## gaseous Co(OSi(NH2)3)(CO)2
PBE0-D3(BJ)//ωB97X-D3(BJ) results
remark: a ground state's spin is unsure
relative energy of the singlet (triplet taken as zero): 13.1 kJ mol⁻¹

## In-Ga-Zn oxide (amorphous, 5:1:6 metal atomic ratio), In atom (bonded to 6 O; 3.03 Å from the defect) at an O vacancy holding one H (charge -1; as H on metal; the missing O was bonded to 2 In and 2 Zn; nearest metals Zn at 1.8 Å, In at 2.0 Å, Zn at 2.3 Å, In at 2.7 Å and In at 3.7 Å)
LAK on r2SCAN geometries results
remark: such values missed their lab check, which had only other elements; a learned potential made the glass; it may ionize in a larger cell; metals trap two of the electrons, and in HSE06 such forms are almost never as stable as charge +1
¹¹⁵In NQCC (C_Q): 174 MHz

## polar orthorhombic (Pca21) HfO2 with Ba on 3.12% of the cation sites and compensating vacancies on 1.56% of the O sites, (001) film at 0% biaxial strain, one quasi-random Hf31BaO63 cell, uniform polarization reversal with oxygen crossing the cation planes, through Pbcm
r2SCAN+rVV10 results
remark: this method missed its lab check; real films switch at far lower fields
E<sub>c</sub>,int from the path's maximum slope, forward direction: 20.0 MV/cm
backward intrinsic coercive field (maximum-slope estimate from the switching path): 18.4 MV/cm

## La<sub>2</sub>Ni<sub>2</sub>In in Pbam, No. 55, at the r2SCAN equilibrium geometry, lattice constants ordered c < a < b
r2SCAN + SOC + Boltzmann transport with a constant mean free path results
remark: the same calculation in r2SCAN missed its lab check; so anisotropic that a polycrystal's value can lie far from the mean
Hall carrier density at 295 K from the absolute value of the average Hall coefficient: 1.68 ×10²² cm⁻³
Hall mobility per nm of mean free path at 295 K: 1.69 cm² V⁻¹ s⁻¹